Computed values

- Ag4 O5 Te1 (space group C2/c): r²SCAN+rVV10 modulus of rigidity 13 GPa, tensile modulus 37 GPa
- Ni1 O3 Si1 (space group C2/c): r²SCAN+U modulus of rigidity 61 GPa, tensile modulus 157 GPa
- Ga6 Mn5 (space group C2/m): r²SCAN modulus of rigidity 48 GPa, tensile modulus 121 GPa
- Cu16Zn6Si7 (space group Fm-3m): r²SCAN modulus of rigidity 52 GPa, tensile modulus 137 GPa